First-principles data

We ran HSE06 hybrid DFT on an aluminum vacancy in 2H-aluminum nitride (charge -2, spin 1/2, about Cs symmetry, nucleus: N with 4 Al at 1.89 to 1.90 Å, 2.89 Å from the atom with the most spin, mean of 2 alike) and found that its isotropic part of the nitrogen-14 hyperfine tensor is 3.77 MHz, its dipolar hyperfine coupling T of ¹⁴N (A∥ = A_iso + 2T) is 2.04 MHz, its quadrupolar coupling constant C_Q for nitrogen-14 is -0.04 MHz, its site spin magnetisation (Voronoi-cell integration) is 0.034 electrons, its spin-up minus spin-down s occupation in the atom's PAW sphere is 0.002 electrons and its integrated p spin density inside the atomic PAW sphere is 0.025 electrons. When a germanium-for-nitrogen substitution in beta-silicon nitride (charge +2, spin 1/2, on the N site with 3 Si at a mean 1.73 Å, about C1 symmetry, nucleus: N with 3 Si at 1.71 to 1.74 Å, 2.95 Å from the atom with the most spin) is calculated with DD-PBE0 on HSE06 geometries (remark: this charge is never the stable one), the isotropic part of the nitrogen-14 hyperfine tensor is 12.8 MHz, the dipolar hyperfine coupling T of ¹⁴N (A∥ = A_iso + 2T) is 3.95 MHz, the quadrupolar coupling constant C_Q for nitrogen-14 is -1.77 MHz and the site spin magnetisation (Voronoi-cell integration) is 0.074 electrons. We ran DD-PBE0 on HSE06 geometries on a sodium-for-gallium substitution in alpha-gallium(III) nitride (charge -1, spin 1/2, about Cs symmetry, nucleus: N with 3 Ga at 1.94 to 1.95 Å and 1 Na at 2.26 Å, with the most spin) and found that its isotropic part of the nitrogen-14 hyperfine tensor is 24.3 MHz, its dipolar hyperfine coupling T of ¹⁴N (A∥ = A_iso + 2T) is 35.5 MHz, its quadrupolar coupling constant C_Q for nitrogen-14 is 3.79 MHz and its site spin magnetisation (Voronoi-cell integration) is 0.750 electrons. We ran r2SCAN on HSE06 geometries on C on N's site next to a vacancy of N in Si2N2O [Cmc21] (charge -1, spin 1/2, about C1 symmetry, nucleus: N with 3 Si at 1.70 to 1.75 Å, 1.75 Å from the atom with the most spin) (remark: in a test radical the isotropic part was over 25% off the all-electron value) and found that its isotropic part of the nitrogen-14 hyperfine tensor is 27.8 MHz and its dipolar hyperfine coupling T of ¹⁴N (A∥ = A_iso + 2T) is 2.38 MHz.